Q: What does rev-vdW-DF2 give for FeNbSe4 (P-6m2, No. 187)?
A: The density of states N(E) averaged over approximately E_F ± 0.2 eV is 0.722 states/eV per atom, the spin polarization around the Fermi energy is -15.45 % and the largest on-site spin moment is 1.631 Bohr magnetons.

Q: What does LAK give for NbCu (Pm-3m) (remark: doubtful)?
A: The density of states N(E) averaged over approximately E_F ± 0.2 eV is 0.532 states/eV per atom.

Task: estimate the LDA result for PtNiSi (P3m1, No. 156).
Answer: density of states N(E) averaged over approximately E_F ± 0.2 eV 0.398 states/eV per atom

Task: estimate the optB86b-vdW result for CoCd (P-6m2).
Answer: density of states N(E) averaged over approximately E_F ± 0.2 eV 1.320 states/eV per atom, Fermi-surface average of v_F 2.305 10⁵ m/s, spin polarization around the Fermi energy -75.27 % and largest on-site spin moment 1.525 Bohr magnetons

Q: What does LDA give for fcc Ir (Fm-3m, No. 225)?
A: The density of states N(E) averaged over approximately E_F ± 0.2 eV is 0.960 states/eV per atom and the Fermi-surface average of v_F is 7.621 10⁵ m/s.

Q: What does AM05 give for NbW2Mo (P2/m) (+2% biaxial strain in the (001) plane, other dimensions held)?
A: The density of states N(E) averaged over approximately E_F ± 0.2 eV is 0.426 states/eV per atom, the Fermi-surface average of v_F is 7.499 10⁵ m/s, the E_strained − E_unstrained is 24.21 meV per atom and the average in-plane stress (σ_xx + σ_yy)/2 (tensile > 0) is 11.71 GPa.

Q: What does PBE give for MoWO5 (I4mm) (on the lattice of TiWO5)?
A: The density of states N(E) averaged over approximately E_F ± 0.2 eV is 0.391 states/eV per atom.

Task: estimate the SCAN result for WVS2Se2 (P3m1) (-2% biaxial strain in the (0001) plane).
Answer: density of states N(E) averaged over approximately E_F ± 0.2 eV 0.102 states/eV per atom, spin polarization around the Fermi energy -49.87 % and largest on-site spin moment 0.963 Bohr magnetons

Task: estimate the LDA result for SrPbTi2S6 (P4/mmm, No. 123).
Answer: density of states N(E) averaged over approximately E_F ± 0.2 eV 0.299 states/eV per atom

Task: estimate the r2SCAN result for VWGe2Si2 (P4/mmm, No. 123) ((001) in-plane biaxial strain of -1%).
Answer: density of states N(E) averaged over approximately E_F ± 0.2 eV 0.318 states/eV per atom, E_strained − E_unstrained 3.756 meV per atom and average in-plane stress (σ_xx + σ_yy)/2 (tensile > 0) -4.246 GPa

Q: What does PBEsol+SOC give for NbMo2 (P-3m1, No. 164) ((0001) in-plane biaxial strain of +3.6%, no out-of-plane cell relaxation)?
A: The density of states N(E) averaged over approximately E_F ± 0.2 eV is 0.584 states/eV per atom and the Fermi-surface average of v_F is 6.765 10⁵ m/s.

Q: What does PBE give for cubic PbMoO3?
A: The density of states N(E) averaged over approximately E_F ± 0.2 eV is 0.426 states/eV per atom, the modulus of rigidity (Hill average) is 48.87 GPa, the aggregate Young's modulus Y (VRH) is 134.8 GPa, the elastic stiffness c11 is 292.1 GPa, the elastic stiffness c12 is 133.0 GPa and the elastic stiffness c44 is 34.87 GPa.